Simulation summary

With r²SCAN, we obtain for YTi$_{2}$Ga$_{2}$ (No. 139) an imaginary part of the dielectric constant due to interband transitions at 3 eV of 12 and an imaginary part of the dielectric constant due to interband transitions at 5 eV of 6.9. Calculations on NbVGeC (No. 164) with r²SCAN yield an imaginary part of the dielectric constant due to interband transitions at 0.5 eV of 52, an imaginary part of the dielectric constant due to interband transitions at 0.75 eV of 49, an imaginary part of the dielectric constant due to interband transitions at 1 eV of 47, an imaginary part of the dielectric constant due to interband transitions at 1.25 eV of 39, an imaginary part of the dielectric constant due to interband transitions at 1.5 eV of 26 and an imaginary part of the dielectric constant due to interband transitions at 2 eV of 18. Calculations on Sr$_{3}$In$_{3}$Ga$_{8}$ (No. 71) with r²SCAN yield an imaginary part of the dielectric constant due to interband transitions at 0.5 eV of 106, an imaginary part of the dielectric constant due to interband transitions at 0.75 eV of 63, an imaginary part of the dielectric constant due to interband transitions at 1 eV of 42, an imaginary part of the dielectric constant due to interband transitions at 1.25 eV of 29, an imaginary part of the dielectric constant due to interband transitions at 1.5 eV of 26 and an imaginary part of the dielectric constant due to interband transitions at 2 eV of 25. Calculations on Zr2Rh3Zn2 (C2/m) with r²SCAN yield an imaginary part of the dielectric constant due to interband transitions at 3 eV of 15 and an imaginary part of the dielectric constant due to interband transitions at 5 eV of 12. With r²SCAN, we obtain for ScHfB$_{4}$ (No. 191) an imaginary part of the dielectric constant due to interband transitions at 3 eV of 15 and an imaginary part of the dielectric constant due to interband transitions at 5 eV of 7.6. Calculations on ScHfRu2 (P4/mmm) with r²SCAN yield an imaginary part of the dielectric constant due to interband transitions at 3 eV of 14 and an imaginary part of the dielectric constant due to interband transitions at 5 eV of 15. Calculations on skutterudite LaOs$_{4}$As$_{12}$ with r²SCAN yield an imaginary part of the dielectric constant due to interband transitions at 0.5 eV of 9.8, an imaginary part of the dielectric constant due to interband transitions at 0.75 eV of 2.9, an imaginary part of the dielectric constant due to interband transitions at 1 eV of 4.2, an imaginary part of the dielectric constant due to interband transitions at 1.25 eV of 3.6, an imaginary part of the dielectric constant due to interband transitions at 1.5 eV of 3.2 and an imaginary part of the dielectric constant due to interband transitions at 2 eV of 13. With r²SCAN, we obtain for Y$_{2}$CSb (No. 166) an imaginary part of the dielectric constant due to interband transitions at 3 eV of 6.8 and an imaginary part of the dielectric constant due to interband transitions at 5 eV of 9.9.